| Formula | Space group | Theory | Result |
|---|---|---|---|
| Sc4O3N | Pm-3m, no. 221 | DFT (r2SCAN) | electrons per atom (filled shells, Sc 3d) 1.6; band centre from the Fermi level (filled shells, Sc 3d) -4.18 eV; electrons per atom (filled shells, O 2p) 5.0; band centre from the Fermi level (filled shells, O 2p) -7.32 eV; electrons per atom (filled shells, N 2p) 4.3; band centre from the Fermi level (filled shells, N 2p) -4.87 eV |
| sodium lithium silver chloride (Na3LiAg4Cl8) | R-3m, no. 166 | DFT (r2SCAN) | distance to the next valence band 0.00 eV |
| cesium titanium selenide (Cs2TiSe3) | Cmcm, no. 63 | r²SCAN+rVV10 | electron density of states mass 2.9 m_e; effective density of conduction states at 300 K 1.2e+20 per cm³; distance to the next conduction band 0.61 eV; hole mass 0.64 m_e; hole density of states mass 2.6 m_e; effective density of valence states at 300 K 1e+20 per cm³ |
| Cs2RaP2O6 | R-3m | r²SCAN + SOC | valence spin splitting 0.00 meV; valence spin splitting coefficient α 0.00 eV Å; conduction spin splitting 0.00 meV; conduction spin splitting coefficient α 0.00 eV Å |
| CuPtRhS4 | Imma | hybrid DFT (HSE06) | calculated least direct gap 1.54 eV; calculated band gap with spin-orbit coupling 1.34 eV; calculated least direct gap with spin-orbit coupling 1.57 eV |
| SnBr2 | Pnma | r²SCAN+rVV10 | mean electron mass 0.68 electron masses |
| Rb5Li6B11O22 | C2, no. 5 | DFT (r2SCAN) | electron density of states mass 0.64 m_e; effective density of conduction states at 300 K 1.3e+19 per cm³; distance to the next conduction band 0.75 eV; hole mass 18 m_e; hole density of states mass 13 m_e; effective density of valence states at 300 K 1.2e+21 per cm³ |
| vacancy-ordered double perovskite Cs2TeBr6 | Fm-3m | r²SCAN+rVV10 | energy above hull 0.0 meV/atom; cohesive energy 2.69 eV/atom; density 4.52 g/cm³; formation energy with spin-orbit coupling -1.246 eV/atom |